DFT results

* I41/amd Mo2N(101) on I-42m Zr3GeO8(101): r2SCAN+rVV10 (remark: this method failed a lab check: work of separation) work of interfacial separation 2.46 J m⁻²
* Rh(111)/CsN3(110) interface: r2SCAN+rVV10 (remark: this method failed a lab check: work of separation) work of interfacial separation 0.24 J m⁻²
* Pna21 CdP2(100) on I4/mmm Ca4Sb2O(001): r2SCAN+rVV10 work of interfacial separation 0.66 J m⁻², shortest interfacial contact distance 2.86 Å, interface dipole Δ 0.65 eV
* film of Ag(111) on Pd2Si(0001): r2SCAN+rVV10 work of separation (WoS) 2.23 J m⁻², adhesion work (no more than twice the surface energy of the metal) 2.23 J m⁻², contact angle 37 deg, interface spacing 2.14 Å
* Pmn21 WTe2(001) on Fm-3m NaI(110): r2SCAN+rVV10 (remark: this method failed a lab check: work of separation) work of interfacial separation 0.21 J m⁻²
* P213 RuSi(100) on I4/mmm Ca4P2O(001): r2SCAN+rVV10 work of interfacial separation 2.57 J m⁻², shortest interfacial contact distance 2.37 Å, interface dipole Δ 1.70 eV
* film of Au(001) on MoB(110): r2SCAN+rVV10 work of separation (WoS) 2.66 J m⁻², adhesion work (no more than twice the surface energy of the metal) 2.66 J m⁻², contact angle 25 deg, interface spacing 1.80 Å
* MoN(10-10)/CaAg(001) interface: r2SCAN+rVV10 work of interfacial separation 2.32 J m⁻², shortest interfacial contact distance 2.22 Å, work function of MoN minus that of CaAg 1.19 eV
* Pnnm FeP2(001) on Pnma LaInO3(110): r2SCAN+rVV10 work of interfacial separation 1.99 J m⁻², shortest interfacial contact distance 1.65 Å, interface dipole Δ 0.92 eV
* Ta(100)/Ir3Si(001) interface: r2SCAN+rVV10 work of interfacial separation 5.91 J m⁻², shortest interfacial contact distance 2.59 Å, work function of Ta minus that of Ir3Si -1.44 eV
* Pnma TlAgTe(101) on I4/mmm OsAl2(101): r2SCAN+rVV10 work of interfacial separation 1.52 J m⁻², shortest interfacial contact distance 2.64 Å, interface dipole Δ -0.79 eV
* Pbcn CaB2O4(101) on Pnma BiF3(010): r2SCAN+rVV10 work of interfacial separation 0.82 J m⁻², shortest interfacial contact distance 1.60 Å, interface dipole Δ -0.77 eV
* AuZn(100)/BAs(100) interface: r2SCAN+rVV10 (remark: this method failed a lab check: work of separation) work of interfacial separation 2.47 J m⁻²
* Ta2N(10-10)/Nb3Au(110) interface: r2SCAN+rVV10 work of interfacial separation 4.73 J m⁻², shortest interfacial contact distance 2.11 Å, work function of Ta2N minus that of Nb3Au 0.09 eV
* MoSi2(101)/TaGe2(0001) interface: r2SCAN+rVV10 work of interfacial separation 2.92 J m⁻², shortest interfacial contact distance 2.31 Å, work function of MoSi2 minus that of TaGe2 0.56 eV
* Nb3Sn(100)/Cu3Ge(001) interface: r2SCAN+rVV10 work of interfacial separation 2.96 J m⁻², shortest interfacial contact distance 2.48 Å, work function of Nb3Sn minus that of Cu3Ge -1.06 eV
* film of Sn(100) on MgTiO3(0001): r2SCAN+rVV10 (remark: this method failed a lab check: a work of adhesion's change between two substrates) work of separation (WoS) 0.60 J m⁻², adhesion work (no more than twice the surface energy of the metal) 0.60 J m⁻², contact angle 90 deg
* monoclinic MoO2(10-1)/MoN(11-20) interface: r2SCAN+rVV10 work of interfacial separation 2.47 J m⁻², shortest interfacial contact distance 1.88 Å, work function of MoO2 minus that of MoN 0.67 eV
* AlGa3N4(010) [wurtzite (11-20)]/Sr3BiN(100) interface: r2SCAN+rVV10 work of interfacial separation 1.46 J m⁻², shortest interfacial contact distance 1.86 Å, interface dipole Δ 1.84 eV
* film of Al(111) on MgB-terminated MgB2(10−14): r2SCAN+rVV10 work of separation (WoS) 1.93 J m⁻², adhesion work (no more than twice the surface energy of the metal) 1.93 J m⁻², interface spacing 1.80 Å
* PtAs2(100)/Mg3NF3(100) interface: r2SCAN+rVV10 work of interfacial separation 0.69 J m⁻², shortest interfacial contact distance 2.00 Å, interface dipole Δ 2.33 eV
* ScPt3(111)/LaZn5(0001) interface: r2SCAN+rVV10 work of interfacial separation 3.86 J m⁻², shortest interfacial contact distance 2.57 Å, work function of ScPt3 minus that of LaZn5 0.26 eV
* Pnma BeAl2O4(100) on I4/mmm Bi2O2Te(112): r2SCAN+rVV10 work of interfacial separation 1.27 J m⁻², shortest interfacial contact distance 1.81 Å, interface dipole Δ 0.48 eV
* P-3m1 SnSe2(0001) on R-3m KErS2(0001): r2SCAN+rVV10 work of interfacial separation 0.43 J m⁻², shortest interfacial contact distance 3.48 Å, interface dipole Δ 3.51 eV